Computed values

[HSE] tetragonal Al5PtCo2 (space group I4/mmm): near-Fermi-level density of states (DOS, window half-width ≈ 0.2 eV) = 0.352 states/eV per atom, shear modulus (VRH average) = 65.37 GPa, E_VRH = 172.4 GPa, C11 = 277.6 GPa, C12 = 107.3 GPa, C13 = 129.0 GPa
[HSE] cubic Pb3SiO (space group Pm-3m): near-Fermi-level density of states (DOS, window half-width ≈ 0.2 eV) = 0.148 states/eV per atom
[rMS-RPBEl] NiAs-type ZrTe: near-Fermi-level density of states (DOS, window half-width ≈ 0.2 eV) = 0.312 states/eV per atom, E − E(P-6m2) = 57.85 meV/atom
[BLYP] Sc3Ni (space group Cmcm), -4.5% biaxial strain in the (001) plane: near-Fermi-level density of states (DOS, window half-width ≈ 0.2 eV) = 1.301 states/eV per atom
[r²SCAN] orthorhombic Cr2TaMoC4 (space group Pmm2), +1.5% [010] uniaxial strain, lateral dimensions fixed: near-Fermi-level density of states (DOS, window half-width ≈ 0.2 eV) = 0.482 states/eV per atom, E(ε) − E(0) = 5.175 meV/atom, stress along the uniaxial loading direction (positive for tension) = 11.53 GPa
[vdW-DF2] Co2Se3 (space group P21/m), +1% uniaxial strain along [001]: near-Fermi-level density of states (DOS, window half-width ≈ 0.2 eV) = 0.526 states/eV per atom
[PBEsol+SOC] orthorhombic Zr3NbTi2Ge4 (space group Amm2), (100) in-plane biaxial strain of -1.6%: near-Fermi-level density of states (DOS, window half-width ≈ 0.2 eV) = 0.871 states/eV per atom
[r2SCAN+SOC] cubic MgZnPt6 (space group Fm-3m): near-Fermi-level density of states (DOS, window half-width ≈ 0.2 eV) = 0.867 states/eV per atom